PET-OMAD-S (machine-learned potential) gives tetragonal BaMo2O8Pb in I-4 a volume of 15.6 Å³/atom.
PBEsol gives cubic Ca3Ge2Mg in Pn-3m a density of 2.849 g/cm³, a mean distance to the nearest neighbour of 3.016 Å, a lattice constant a of 6.964 Å, a mean distance from Mg to its 4 nearest neighbours of 3.016 Å and a mean distance from Ca to its 4 nearest neighbours of 3.016 Å.
r2SCAN gives trigonal AlPtTi2 in P3m1 (at the lattice parameters of Ti2CuAl) a mean distance to the nearest neighbour of 2.687 Å and a mean distance from the Pt site to its 12 nearest neighbours of 2.769 Å.
r2SCAN0 predicts that rhombohedral NaS2Tl in R-3m has a theoretical smallest direct gap of 2.596 eV.